DFT results

## amorphous InGaZnO4 quenched at 270 K/ps, In atom (bonded to 6 O; 3.07 Å from the defect) at an O vacancy holding two H (charge +2; as one H on metal and a hydroxyl; the missing O was bonded to 2 In and 2 Ga; nearest metals Ga at 1.8 Å, In at 2.0 Å, Ga at 2.4 Å, In at 2.6 Å and In at 3.7 Å)
r²SCAN results
remark: such values missed their lab check, which had only other elements; a learned potential made the glass
nuclear quadrupole interaction constant C_Q(¹¹⁵In): 240 MHz
asymmetry parameter η of the electric field gradient tensor: 0.23